Computed values

crystal & symmetry & functional & result \\
\hline
intermetallic Ag9Au4Zn11 & No. 65 & DFT (r2SCAN) & Drude plasma energy ħΩ_p 6.18 eV; rms electron group velocity at EF 9.98 ×10⁵ m/s; resistivity–mean free path product (ρλ) 13.7 ×10⁻¹⁶ Ω m²; lowest free-carrier plasma energy 5.75 eV; maximum Drude plasma frequency 6.85 eV; product of bulk resistivity and mean free path (ρ0λ) along the optimal axis 10.6 ×10⁻¹⁶ Ω m² \\
intermetallic ScIr2Ga2 & No. 127 & DFT (r2SCAN) & Drude plasma energy ħΩ_p 5.06 eV; rms electron group velocity at EF 6.17 ×10⁵ m/s; resistivity–mean free path product (ρλ) 12.5 ×10⁻¹⁶ Ω m²; lowest free-carrier plasma energy 4.86 eV; maximum Drude plasma frequency 5.42 eV; product of bulk resistivity and mean free path (ρ0λ) along the optimal axis 9.96 ×10⁻¹⁶ Ω m² \\
BaRhZn2 & Cmcm & DFT (r2SCAN) & Drude plasma energy ħΩ_p 3.93 eV; rms electron group velocity at EF 4.55 ×10⁵ m/s; resistivity–mean free path product (ρλ) 16.2 ×10⁻¹⁶ Ω m²; lowest free-carrier plasma energy 2.56 eV; maximum Drude plasma frequency 4.67 eV; product of bulk resistivity and mean free path (ρ0λ) along the optimal axis 12.4 ×10⁻¹⁶ Ω m² \\
bismuth aluminum selenide (BiAlSe2) & No. 15 & r2SCAN+rVV10 & Drude plasma energy ħΩ_p 4.28 eV; rms electron group velocity at EF 12.5 ×10⁵ m/s; resistivity–mean free path product (ρλ) 33.6 ×10⁻¹⁶ Ω m²; lowest free-carrier plasma energy 0.72 eV; maximum Drude plasma frequency 5.46 eV; product of bulk resistivity and mean free path (ρ0λ) along the optimal axis 20.7 ×10⁻¹⁶ Ω m² \\
Y3RhPd2In2Sn & No. 38 & DFT (r2SCAN) & Drude plasma energy ħΩ_p 3.31 eV; rms electron group velocity at EF 3.52 ×10⁵ m/s; resistivity–mean free path product (ρλ) 18.3 ×10⁻¹⁶ Ω m²; lowest free-carrier plasma energy 2.68 eV; maximum Drude plasma frequency 4.15 eV; product of bulk resistivity and mean free path (ρ0λ) along the optimal axis 11.0 ×10⁻¹⁶ Ω m² \\
Ca2Rh4IrB4 & Fmmm & DFT (r2SCAN) & Drude plasma energy ħΩ_p 3.51 eV; rms electron group velocity at EF 4.10 ×10⁵ m/s; resistivity–mean free path product (ρλ) 19.3 ×10⁻¹⁶ Ω m²; lowest free-carrier plasma energy 2.93 eV; maximum Drude plasma frequency 3.99 eV; product of bulk resistivity and mean free path (ρ0λ) along the optimal axis 16.2 ×10⁻¹⁶ Ω m² \\
Y3As2Se & No. 71 & DFT (r2SCAN) & Drude plasma energy ħΩ_p 4.14 eV; rms electron group velocity at EF 7.89 ×10⁵ m/s; resistivity–mean free path product (ρλ) 23.3 ×10⁻¹⁶ Ω m²; lowest free-carrier plasma energy 3.79 eV; maximum Drude plasma frequency 4.41 eV; product of bulk resistivity and mean free path (ρ0λ) along the optimal axis 21.2 ×10⁻¹⁶ Ω m² \\
magnesium copper phosphide (Mg2Cu3P) & No. 194 & DFT (r2SCAN) & Drude plasma energy ħΩ_p 3.06 eV; rms electron group velocity at EF 5.26 ×10⁵ m/s; resistivity–mean free path product (ρλ) 29.3 ×10⁻¹⁶ Ω m²; lowest free-carrier plasma energy 2.79 eV; maximum Drude plasma frequency 3.18 eV; product of bulk resistivity and mean free path (ρ0λ) along the optimal axis 27.2 ×10⁻¹⁶ Ω m² \\
B2 TiBe & - & DFT (r2SCAN) & Drude plasma energy ħΩ_p 2.47 eV; rms electron group velocity at EF 3.52 ×10⁵ m/s; resistivity–mean free path product (ρλ) 29.8 ×10⁻¹⁶ Ω m² \\
Ba3Te2Br & No. 12 & r2SCAN+rVV10 & Drude plasma energy ħΩ_p 3.06 eV; rms electron group velocity at EF 6.53 ×10⁵ m/s; resistivity–mean free path product (ρλ) 35.0 ×10⁻¹⁶ Ω m²; lowest free-carrier plasma energy 2.90 eV; maximum Drude plasma frequency 3.14 eV; product of bulk resistivity and mean free path (ρ0λ) along the optimal axis 33.6 ×10⁻¹⁶ Ω m² \\
barium rhodium boride (BaRh2B2) & No. 70 & DFT (r2SCAN) & Drude plasma energy ħΩ_p 2.41 eV; rms electron group velocity at EF 3.88 ×10⁵ m/s; resistivity–mean free path product (ρλ) 34.3 ×10⁻¹⁶ Ω m²; lowest free-carrier plasma energy 2.19 eV; maximum Drude plasma frequency 2.68 eV; product of bulk resistivity and mean free path (ρ0λ) along the optimal axis 29.4 ×10⁻¹⁶ Ω m² \\
Ca8Ag2Ga & Cm & DFT (r2SCAN) & Drude plasma energy ħΩ_p 1.90 eV; rms electron group velocity at EF 2.81 ×10⁵ m/s; resistivity–mean free path product (ρλ) 41.5 ×10⁻¹⁶ Ω m²; lowest free-carrier plasma energy 1.72 eV; maximum Drude plasma frequency 2.08 eV; product of bulk resistivity and mean free path (ρ0λ) along the optimal axis 34.0 ×10⁻¹⁶ Ω m² \\
thallium copper selenide (TlCu2Se2) & No. 139 & DFT (r2SCAN) & Drude plasma energy ħΩ_p 3.03 eV; rms electron group velocity at EF 4.13 ×10⁵ m/s; resistivity–mean free path product (ρλ) 23.0 ×10⁻¹⁶ Ω m²; lowest free-carrier plasma energy 1.85 eV; maximum Drude plasma frequency 3.47 eV; product of bulk resistivity and mean free path (ρ0λ) along the optimal axis 17.4 ×10⁻¹⁶ Ω m² \\
intermetallic Tb2Ni2In & No. 65 & DFT (r2SCAN) & Drude plasma energy ħΩ_p 4.36 eV; rms electron group velocity at EF 5.28 ×10⁵ m/s; resistivity–mean free path product (ρλ) 14.4 ×10⁻¹⁶ Ω m²; lowest free-carrier plasma energy 2.75 eV; maximum Drude plasma frequency 5.21 eV; product of bulk resistivity and mean free path (ρ0λ) along the optimal axis 10.2 ×10⁻¹⁶ Ω m² \\
intermetallic Ca2Ir2Cu & No. 71 & DFT (r2SCAN) & Drude plasma energy ħΩ_p 4.41 eV; rms electron group velocity at EF 6.66 ×10⁵ m/s; resistivity–mean free path product (ρλ) 18.4 ×10⁻¹⁶ Ω m²; lowest free-carrier plasma energy 2.05 eV; maximum Drude plasma frequency 6.99 eV; product of bulk resistivity and mean free path (ρ0λ) along the optimal axis 7.84 ×10⁻¹⁶ Ω m² \\
lanthanum palladium silicide (La3Pd20Si6) & No. 225 & DFT (r2SCAN) & Drude plasma energy ħΩ_p 2.79 eV; rms electron group velocity at EF 3.71 ×10⁵ m/s; resistivity–mean free path product (ρλ) 25.3 ×10⁻¹⁶ Ω m² \\
Y6Ni2Ru & Immm & DFT (r2SCAN) & Drude plasma energy ħΩ_p 1.72 eV; rms electron group velocity at EF 1.73 ×10⁵ m/s; resistivity–mean free path product (ρλ) 31.7 ×10⁻¹⁶ Ω m²; lowest free-carrier plasma energy 1.40 eV; maximum Drude plasma frequency 1.98 eV; product of bulk resistivity and mean free path (ρ0λ) along the optimal axis 24.8 ×10⁻¹⁶ Ω m² \\
intermetallic Sr3Au3In8 & No. 71 & DFT (r2SCAN) & Drude plasma energy ħΩ_p 3.60 eV; rms electron group velocity at EF 5.93 ×10⁵ m/s; resistivity–mean free path product (ρλ) 24.1 ×10⁻¹⁶ Ω m²; lowest free-carrier plasma energy 3.29 eV; maximum Drude plasma frequency 3.90 eV; product of bulk resistivity and mean free path (ρ0λ) along the optimal axis 20.8 ×10⁻¹⁶ Ω m² \\
intermetallic NiPd5 & No. 123 & DFT (r2SCAN) & Drude plasma energy ħΩ_p 6.00 eV; rms electron group velocity at EF 4.19 ×10⁵ m/s; resistivity–mean free path product (ρλ) 7.35 ×10⁻¹⁶ Ω m²; lowest free-carrier plasma energy 5.43 eV; maximum Drude plasma frequency 6.27 eV; product of bulk resistivity and mean free path (ρ0λ) along the optimal axis 6.64 ×10⁻¹⁶ Ω m² \\
intermetallic Sc4Rh2Ag & No. 166 & DFT (r2SCAN) & Drude plasma energy ħΩ_p 3.92 eV; rms electron group velocity at EF 4.37 ×10⁵ m/s; resistivity–mean free path product (ρλ) 14.6 ×10⁻¹⁶ Ω m²; lowest free-carrier plasma energy 3.82 eV; maximum Drude plasma frequency 3.97 eV; product of bulk resistivity and mean free path (ρ0λ) along the optimal axis 14.3 ×10⁻¹⁶ Ω m² \\
AlSb2O6 & No. 150 & DFT (r2SCAN) & Drude plasma energy ħΩ_p 2.21 eV; rms electron group velocity at EF 3.58 ×10⁵ m/s; resistivity–mean free path product (ρλ) 40.8 ×10⁻¹⁶ Ω m²; lowest free-carrier plasma energy 1.72 eV; maximum Drude plasma frequency 2.96 eV; product of bulk resistivity and mean free path (ρ0λ) along the optimal axis 24.0 ×10⁻¹⁶ Ω m² \\
Ag2ZrSn & P4/mmm & DFT (r2SCAN) & Drude plasma energy ħΩ_p 3.98 eV; rms electron group velocity at EF 5.65 ×10⁵ m/s; resistivity–mean free path product (ρλ) 18.7 ×10⁻¹⁶ Ω m²; lowest free-carrier plasma energy 2.78 eV; maximum Drude plasma frequency 4.46 eV; product of bulk resistivity and mean free path (ρ0λ) along the optimal axis 15.1 ×10⁻¹⁶ Ω m² \\
lanthanum zinc silicide (La8Zn2Si) & No. 12 & DFT (r2SCAN) & Drude plasma energy ħΩ_p 2.16 eV; rms electron group velocity at EF 2.38 ×10⁵ m/s; resistivity–mean free path product (ρλ) 27.9 ×10⁻¹⁶ Ω m²; lowest free-carrier plasma energy 1.91 eV; maximum Drude plasma frequency 2.46 eV; product of bulk resistivity and mean free path (ρ0λ) along the optimal axis 23.8 ×10⁻¹⁶ Ω m² \\
intermetallic CaMg3Rh2 & No. 191 & DFT (r2SCAN) & Drude plasma energy ħΩ_p 3.97 eV; rms electron group velocity at EF 5.36 ×10⁵ m/s; resistivity–mean free path product (ρλ) 18.1 ×10⁻¹⁶ Ω m²; lowest free-carrier plasma energy 2.93 eV; maximum Drude plasma frequency 5.48 eV; product of bulk resistivity and mean free path (ρ0λ) along the optimal axis 10.7 ×10⁻¹⁶ Ω m² \\